Relaxed structures from a DFT study of interstitial Li at the Ga core of the 90° Shockley partial in GaAs (F-43m)

They can include metastable forms and reference structures, such as a clean host or a free molecule. Learned potentials proposed many of the starting structures, and made any amorphous part.

The defect in the dipole's cell (As288Ga288Li, charge +1), relaxed in r2SCAN:
577
Lattice="19.6274 -19.6999 0.0151 21.968 19.6999 -0.0305 0 0 16.0337" pbc="T T T"
As 15.678 -13.53 0.01
As 22.619 -13.534 0.007
Ga 17.999 -12.708 0.011
As 10.981 -10.252 0.02
As 17.969 -10.249 0.007
Ga 20.289 -9.433 0.005
As 20.326 -6.975 0.005
As 27.201 -6.992 -0.001
Ga 22.643 -6.153 0.002
Ga 29.505 -6.204 0.018
Ga 8.595 -6.128 0.013
As 8.501 -3.666 0.011
As 22.767 -3.693 0
As 29.562 -3.746 0.012
Ga 3.798 -2.87 0.005
Ga 18.202 -2.868 -0.001
Ga 25.086 -2.864 -0.008
As 18.546 -0.424 -0.003
Ga 1.086 0.419 0.018
Ga 7.867 0.418 0.045
As 35.443 2.827 0.003
As 21.148 2.872 -0.005
Ga 23.478 3.709 -0.007
Ga 37.753 3.712 -0.012
Ga 16.66 3.76 -0.003
As 30.602 6.105 0.03
As 16.717 6.191 0.004
As 23.585 6.163 -0.003
Ga 19.011 6.994 -0.003
Ga 25.914 6.975 0.001
Ga 32.939 6.958 -0.001
As 12.133 9.41 -0.014
As 19.025 9.439 0.002
As 25.947 9.436 -0.002
Ga 14.43 10.204 0.025
Ga 21.321 10.264 -0.007
Ga 28.273 10.256 0.009
As 21.278 12.719 -0.01
As 28.245 12.722 -0.009
Ga 16.686 13.462 -0.01
Ga 23.58 13.54 -0.014
As 23.465 15.996 -0.023
Ga 18.845 16.798 -0.021
As 3.429 -0.419 0.068
Ga 30.587 3.62 0.085
As 14.403 12.642 0.068
Ga 31.871 -3.018 0.215
Ga 13.971 0.631 0.244
As 32.428 -0.628 0.724
Ga 11.742 0.657 1.255
As 34.721 -0.618 1.741
As 12.256 -3.58 1.847
Ga 12.185 -6.066 1.942
As 28.792 -0.476 1.948
Ga 24.333 0.427 1.932
As 10.977 2.935 1.896
Ga 8.702 7.01 1.945
As 16.978 -16.815 2.012
Ga 19.28 -15.982 2.016
As 19.167 -13.531 2.012
As 26.043 -13.505 1.991
Ga 14.471 -12.744 2.016
Ga 21.472 -12.711 2.01
As 14.468 -10.262 2.009
As 21.439 -10.258 2.007
As 28.305 -10.26 1.988
Ga 30.615 -9.511 2.001
Ga 9.818 -9.394 2.029
Ga 16.803 -9.434 2.014
Ga 23.741 -9.433 2.007
As 30.605 -7.084 2.008
As 16.844 -6.965 2.018
As 23.77 -6.982 2.005
As 9.832 -6.9 2.011
Ga 19.181 -6.153 2.011
Ga 26.074 -6.176 2
As 4.995 -3.683 2.025
As 19.312 -3.692 2.016
As 26.168 -3.719 1.997
Ga 35.104 -3.037 2.008
Ga 21.649 -2.858 2.001
Ga 28.471 -2.934 2.013
Ga 14.703 -2.817 1.975
As 21.979 -0.41 1.983
Ga 17.529 0.417 2.03
Ga 39.264 0.432 1.972
As 4.225 2.892 2
As 17.726 2.873 2.003
As 24.641 2.873 1.987
Ga 34.154 3.574 2.008
Ga 20.03 3.702 2.003
Ga 27.012 3.67 1.997
Ga 6.484 3.757 1.962
Ga 13.221 3.832 1.964
As 27.09 6.139 2
As 34.101 6.075 1.995
As 13.274 6.246 2
As 20.132 6.156 2.002
Ga 29.437 6.943 2.041
Ga 15.581 6.987 2.009
Ga 22.439 6.987 2.002
As 15.582 9.421 2.025
As 22.472 9.445 2.001
As 29.463 9.431 2.014
Ga 17.872 10.24 2.007
Ga 24.786 10.268 2.001
As 17.83 12.687 2.006
As 24.756 12.729 1.995
Ga 20.114 13.522 1.996
Ga 27.075 13.554 2
As 20 15.976 1.983
Ga 22.278 16.816 1.98
As 21.95 19.273 1.986
Ga 32.889 -6.305 2.115
Ga 7.302 -2.828 2.052
As 15.238 -0.406 2.051
Ga 4.566 0.451 2.063
As 31.708 2.772 2.138
As 32.853 -3.874 2.239
As 6.963 -0.344 2.205
Li 9.549 -0.67 2.357
Ga 31.034 0.396 2.454
As 11.802 -0.373 3.646
Ga 11.243 -2.789 3.931
As 38.07 -0.431 3.914
Ga 27.648 0.405 3.903
Ga 35.687 0.415 3.879
Ga 9.859 3.806 3.929
As 9.847 6.234 3.941
As 20.432 -16.822 4.019
Ga 22.718 -15.985 4.029
As 15.675 -13.542 4.015
As 22.614 -13.538 4.016
Ga 17.997 -12.717 4.015
Ga 24.906 -12.719 4.01
As 10.982 -10.262 4.026
As 17.971 -10.259 4.013
As 24.864 -10.275 4.008
Ga 27.16 -9.48 3.998
Ga 13.306 -9.392 4.005
Ga 20.29 -9.44 4.011
As 20.329 -6.983 4.01
As 27.158 -7.047 4.005
As 13.328 -6.901 3.984
Ga 29.467 -6.336 4.011
Ga 22.642 -6.154 4.007
Ga 15.686 -6.113 4.02
Ga 8.678 -6.007 4.019
As 29.46 -3.921 4.001
As 36.234 -3.77 4.031
As 22.763 -3.699 4.003
As 15.787 -3.645 4.029
As 8.702 -3.478 4.022
Ga 3.773 -2.88 4.026
Ga 25.077 -2.877 3.998
Ga 18.171 -2.849 4.017
As 3.428 -0.424 4.029
As 25.35 -0.423 3.973
Ga 1.11 0.424 3.998
Ga 14.117 0.424 4.036
Ga 20.884 0.423 4.022
As 28.151 2.828 4.024
As 14.293 2.887 3.954
As 21.161 2.873 4.003
As 35.413 2.858 3.996
As 7.569 3.012 3.997
Ga 16.595 3.691 4.001
Ga 23.492 3.704 3.995
Ga 37.751 3.7 3.979
As 16.685 6.142 4.011
As 23.599 6.166 4
Ga 32.94 6.944 4.008
Ga 12.138 7.017 4.003
Ga 18.986 6.963 4.006
Ga 25.929 6.988 4.002
As 12.129 9.443 4.009
As 19.012 9.414 4.007
As 25.971 9.459 4
Ga 14.439 10.192 4.038
Ga 21.309 10.25 4.005
Ga 28.303 10.3 4.01
As 21.27 12.705 4
As 28.308 12.788 3.999
Ga 16.687 13.479 4.019
Ga 23.57 13.53 3.997
As 23.448 15.985 3.987
Ga 18.847 16.817 3.98
As 18.534 -0.406 4.077
Ga 30.57 3.611 4.133
As 30.597 6.098 4.073
As 14.421 12.621 4.078
Ga 31.669 -3.046 4.243
Ga 8.015 0.636 4.335
As 31.154 -0.641 4.771
Ga 10.314 0.588 5.324
As 28.852 -0.624 5.762
As 34.775 -0.481 5.927
Ga 39.242 0.42 5.929
As 10.937 2.914 5.903
As 16.955 -16.824 6.017
Ga 19.266 -15.994 6.023
As 19.158 -13.539 6.023
As 26.042 -13.498 6.028
Ga 14.508 -12.702 6.019
Ga 21.465 -12.72 6.023
As 21.43 -10.266 6.019
As 28.309 -10.261 6.001
As 14.486 -10.234 6.007
Ga 30.61 -9.485 6.03
Ga 9.816 -9.394 6.028
Ga 16.817 -9.424 6.015
Ga 23.732 -9.444 6.011
As 30.603 -7.056 6.038
As 16.857 -6.964 6.01
As 23.756 -6.995 6.013
As 9.827 -6.898 6.027
Ga 19.191 -6.152 6.013
Ga 26.06 -6.206 6.011
Ga 12.178 -6.066 6.01
As 26.128 -3.759 6.011
As 4.997 -3.699 6.015
As 19.321 -3.697 6.009
As 12.242 -3.576 6.029
Ga 28.426 -3.029 5.986
Ga 21.657 -2.864 6.009
Ga 35.077 -2.946 6.018
Ga 7.303 -2.811 6.015
As 21.993 -0.418 6.018
Ga 24.311 0.438 5.998
As 4.227 2.885 6.016
As 17.701 2.867 6.012
As 24.624 2.883 6.008
Ga 13.232 3.711 5.973
Ga 20.02 3.689 6.004
Ga 26.979 3.699 6.002
Ga 34.233 3.691 6.038
Ga 6.489 3.766 6.03
As 20.126 6.148 6.009
As 13.256 6.159 5.99
As 27.079 6.16 6.014
As 34.154 6.154 6.011
Ga 8.709 7.002 5.964
Ga 15.556 6.956 6.017
Ga 22.437 6.976 6.004
Ga 29.422 6.972 6.049
As 15.573 9.398 6.038
As 22.47 9.434 6.006
As 29.457 9.45 6.022
Ga 17.868 10.218 6.011
Ga 24.784 10.256 6.004
As 17.837 12.664 6.01
As 24.751 12.716 5.999
Ga 20.114 13.527 6.002
Ga 27.065 13.545 5.998
As 20.001 15.985 5.989
Ga 22.281 16.825 5.991
As 21.967 19.284 5.968
Ga 32.898 -6.293 6.092
Ga 14.655 -2.781 6.055
As 6.731 -0.403 6.12
Ga 4.453 0.427 6.062
Ga 17.336 0.423 6.071
As 32.866 -3.86 6.173
As 14.936 -0.33 6.196
As 31.908 2.824 6.152
Ga 32.549 0.442 6.46
As 10.191 -0.391 7.635
Ga 10.809 -2.777 7.921
As 25.51 -0.422 7.938
Ga 27.902 0.417 7.897
Ga 35.927 0.391 7.882
Ga 9.871 3.77 7.928
As 20.426 -16.824 8.028
Ga 22.715 -15.992 8.031
As 15.678 -13.53 8.028
As 22.621 -13.536 8.026
Ga 18 -12.708 8.029
Ga 24.902 -12.677 8.021
As 10.98 -10.25 8.037
As 17.969 -10.249 8.025
As 24.878 -10.235 8.017
Ga 13.315 -9.418 8.016
Ga 20.289 -9.433 8.023
Ga 27.183 -9.44 8.006
As 20.326 -6.975 8.023
As 27.202 -6.993 8.016
As 13.357 -6.945 7.994
Ga 22.643 -6.153 8.019
Ga 29.505 -6.203 8.035
Ga 8.592 -6.119 8.033
Ga 15.706 -6.14 8.016
As 36.225 -3.797 8.005
As 8.5 -3.661 8.032
As 15.836 -3.683 8.013
As 22.767 -3.693 8.017
As 29.562 -3.746 8.029
Ga 3.804 -2.865 8.032
Ga 18.197 -2.867 8.017
Ga 25.086 -2.864 8.01
As 18.538 -0.424 8.017
As 38.222 -0.438 7.966
Ga 1.097 0.418 8.04
Ga 20.86 0.423 8
As 35.443 2.827 8.021
As 7.627 2.883 8.004
As 21.146 2.871 8.012
As 28.187 2.857 7.982
As 14.361 2.999 8.007
Ga 23.476 3.708 8.01
Ga 37.754 3.712 8.006
Ga 16.645 3.752 8.016
As 30.602 6.106 8.047
As 9.842 6.202 7.96
As 16.712 6.185 8.022
As 23.584 6.163 8.014
Ga 12.139 6.979 7.992
Ga 19.006 6.991 8.014
Ga 25.913 6.976 8.018
Ga 32.938 6.96 8.016
As 12.133 9.408 8.003
As 19.024 9.437 8.019
As 25.947 9.437 8.015
Ga 14.429 10.203 8.042
Ga 21.32 10.264 8.01
Ga 28.272 10.259 8.027
As 21.279 12.719 8.007
As 28.245 12.725 8.01
Ga 16.686 13.462 8.007
Ga 23.581 13.542 8.004
As 23.47 15.998 7.994
Ga 18.845 16.798 7.997
As 3.439 -0.415 8.098
Ga 7.907 0.408 8.088
Ga 30.587 3.62 8.102
As 14.403 12.641 8.085
Ga 31.871 -3.018 8.232
Ga 13.891 0.619 8.287
As 32.428 -0.628 8.741
Ga 11.644 0.61 9.317
As 34.721 -0.618 9.758
As 12.242 -3.567 9.871
Ga 24.332 0.426 9.948
As 10.971 2.929 9.912
As 16.979 -16.816 10.029
Ga 19.282 -15.983 10.033
As 19.168 -13.531 10.03
As 26.045 -13.506 10.007
Ga 14.471 -12.744 10.033
Ga 21.473 -12.712 10.028
As 14.467 -10.261 10.027
As 21.439 -10.258 10.024
As 28.307 -10.262 10.005
Ga 30.615 -9.511 10.017
Ga 9.816 -9.39 10.045
Ga 16.802 -9.432 10.031
Ga 23.741 -9.433 10.024
As 30.605 -7.084 10.024
As 16.842 -6.964 10.035
As 23.77 -6.982 10.022
As 9.828 -6.897 10.031
Ga 19.18 -6.152 10.028
Ga 26.075 -6.176 10.017
Ga 12.178 -6.051 9.96
As 5.021 -3.671 10.042
As 19.31 -3.692 10.033
As 26.168 -3.72 10.014
Ga 35.103 -3.038 10.024
Ga 21.648 -2.858 10.018
Ga 28.471 -2.934 10.029
Ga 14.687 -2.808 9.994
As 28.792 -0.476 9.965
As 21.977 -0.41 9.999
Ga 17.506 0.414 10.046
Ga 39.267 0.432 9.989
As 4.234 2.873 10.017
As 17.72 2.869 10.019
As 24.64 2.873 10.003
Ga 34.153 3.575 10.025
Ga 20.024 3.7 10.019
Ga 27.012 3.67 10.014
Ga 6.487 3.756 9.981
Ga 13.213 3.822 9.984
As 27.09 6.139 10.017
As 34.1 6.076 10.011
As 13.272 6.238 10.017
As 20.13 6.154 10.019
Ga 8.704 7.007 9.961
Ga 15.577 6.984 10.026
Ga 22.438 6.987 10.019
As 15.582 9.419 10.042
As 22.472 9.445 10.017
As 29.463 9.432 10.03
Ga 17.871 10.239 10.024
Ga 24.786 10.27 10.017
As 17.831 12.686 10.023
As 24.759 12.731 10.012
Ga 20.115 13.522 10.012
Ga 27.076 13.568 10.017
As 20.002 15.976 10
Ga 22.28 16.816 9.997
As 21.953 19.272 10.003
Ga 32.889 -6.305 10.131
Ga 7.339 -2.795 10.079
As 15.214 -0.399 10.073
Ga 4.641 0.427 10.084
Ga 29.437 6.944 10.057
As 7.025 -0.341 10.224
As 31.708 2.772 10.154
As 32.853 -3.874 10.256
Ga 31.034 0.397 10.471
As 11.754 -0.361 11.656
Ga 11.187 -2.75 11.929
As 38.07 -0.431 11.93
Ga 27.648 0.405 11.919
Ga 35.687 0.415 11.895
Ga 9.859 3.801 11.941
As 20.436 -16.823 12.035
Ga 22.725 -15.991 12.037
As 15.675 -13.542 12.032
As 22.617 -13.542 12.032
Ga 17.997 -12.717 12.031
Ga 24.907 -12.72 12.025
As 10.982 -10.261 12.042
As 17.971 -10.258 12.029
As 24.865 -10.276 12.025
Ga 27.161 -9.481 12.014
Ga 13.305 -9.388 12.022
Ga 20.29 -9.44 12.028
As 20.329 -6.983 12.026
As 27.159 -7.048 12.022
As 13.325 -6.898 11.999
Ga 29.467 -6.337 12.027
Ga 22.642 -6.155 12.024
Ga 15.683 -6.111 12.036
Ga 8.671 -6.006 12.041
As 29.46 -3.921 12.017
As 36.234 -3.77 12.048
As 22.763 -3.699 12.019
As 15.782 -3.644 12.043
As 8.698 -3.497 12.044
Ga 3.779 -2.878 12.033
Ga 25.077 -2.877 12.014
Ga 18.167 -2.849 12.033
As 3.438 -0.423 12.035
As 25.35 -0.423 11.989
Ga 1.12 0.423 12.012
Ga 20.881 0.422 12.036
As 28.151 2.828 12.041
As 14.289 2.872 11.969
As 21.159 2.872 12.018
As 35.413 2.858 12.012
As 7.574 2.999 12.009
Ga 16.586 3.686 12.016
Ga 23.491 3.704 12.011
Ga 37.751 3.7 11.995
As 16.683 6.139 12.027
As 9.848 6.23 11.959
As 23.598 6.165 12.016
Ga 32.94 6.945 12.024
Ga 12.138 7.017 12.018
Ga 18.983 6.961 12.021
Ga 25.928 6.987 12.018
As 12.129 9.442 12.026
As 19.011 9.413 12.023
As 25.97 9.457 12.017
Ga 21.308 10.249 12.021
Ga 28.3 10.299 12.026
As 21.27 12.705 12.016
As 28.305 12.784 12.014
Ga 16.687 13.48 12.035
Ga 23.57 13.531 12.012
As 23.452 15.985 12.003
Ga 18.847 16.817 11.996
As 18.533 -0.407 12.086
Ga 14.056 0.402 12.055
Ga 30.57 3.611 12.149
As 30.597 6.098 12.089
Ga 14.439 10.193 12.054
As 14.421 12.621 12.095
Ga 31.668 -3.046 12.26
Ga 8.048 0.61 12.311
As 31.154 -0.641 12.788
Ga 10.293 0.618 13.331
As 28.851 -0.624 13.778
As 34.775 -0.481 13.944
Ga 39.242 0.42 13.944
As 10.945 2.924 13.927
As 16.955 -16.824 14.033
Ga 19.266 -15.994 14.035
As 19.158 -13.539 14.038
As 26.043 -13.502 14.043
Ga 14.508 -12.702 14.035
Ga 21.465 -12.72 14.036
As 21.43 -10.266 14.035
As 28.309 -10.262 14.019
As 14.485 -10.234 14.022
Ga 30.61 -9.485 14.045
Ga 9.817 -9.397 14.046
Ga 16.817 -9.424 14.031
Ga 23.732 -9.445 14.027
As 16.857 -6.965 14.025
As 23.756 -6.995 14.03
As 9.828 -6.904 14.042
Ga 19.191 -6.152 14.029
Ga 26.061 -6.206 14.027
Ga 12.175 -6.06 14.024
As 26.128 -3.759 14.027
As 4.994 -3.704 14.029
As 19.322 -3.697 14.023
As 12.235 -3.568 14.016
Ga 28.426 -3.029 14.002
Ga 21.658 -2.864 14.025
Ga 35.077 -2.946 14.034
Ga 7.301 -2.825 14.023
As 21.994 -0.417 14.032
Ga 24.311 0.438 14.013
As 4.23 2.881 14.031
As 17.704 2.867 14.025
As 24.624 2.883 14.024
Ga 13.239 3.716 13.981
Ga 20.022 3.69 14.019
Ga 26.979 3.699 14.018
Ga 6.492 3.762 14.033
As 20.126 6.148 14.024
As 13.258 6.163 14.006
As 27.079 6.159 14.03
As 34.154 6.153 14.027
Ga 8.709 7 13.979
Ga 15.558 6.959 14.032
Ga 22.437 6.976 14.02
As 22.469 9.434 14.022
As 29.457 9.449 14.038
Ga 17.869 10.219 14.027
Ga 24.784 10.255 14.02
As 17.838 12.665 14.026
As 24.749 12.714 14.015
Ga 20.114 13.527 14.018
Ga 27.063 13.541 14.011
As 20.001 15.985 14.005
Ga 22.281 16.824 14.004
As 21.967 19.284 13.979
As 30.603 -7.056 14.055
Ga 32.898 -6.293 14.109
Ga 14.651 -2.786 14.071
As 6.737 -0.414 14.11
Ga 4.458 0.422 14.07
Ga 17.346 0.423 14.082
Ga 34.233 3.691 14.054
Ga 29.421 6.971 14.065
As 15.574 9.4 14.054
As 32.866 -3.859 14.189
As 14.953 -0.336 14.194
As 31.908 2.824 14.168
Ga 32.549 0.441 14.477
As 10.199 -0.39 15.695
Ga 10.825 -2.801 15.922
Ga 27.902 0.417 15.914
Ga 35.926 0.391 15.899
Ga 9.876 3.774 15.942
As 20.423 -16.823 16.043
Ga 22.71 -15.988 16.037
Ga 24.903 -12.679 16.034
As 24.878 -10.237 16.034
Ga 13.316 -9.42 16.031
Ga 27.182 -9.44 16.022
As 13.359 -6.946 16.004
Ga 15.709 -6.144 16.032
As 36.225 -3.796 16.021
As 15.841 -3.687 16.024
As 25.51 -0.422 15.955
As 38.222 -0.437 15.982
Ga 20.866 0.424 16.016
As 7.627 2.889 16.018
As 28.187 2.857 15.999
As 14.375 3.017 16.02
As 9.842 6.205 15.979
Ga 12.14 6.981 16.007
